Formula, Space group, Case, Theory, Density of states within about 0.2 eV of the Fermi energy [states/eV per atom], Direction-averaged ω_p [eV], Directionally averaged resistivity–mean free path product [10⁻¹⁶ Ω m²], Strain energy per atom [meV/atom], Mean in-plane stress σ_∥ (positive = tensile) [GPa]
rock-salt TiC, Fm-3m, +0.8% biaxial strain in the (110) plane, r2SCAN, 0.131, 3.815, 23.24, 2.261, 4.440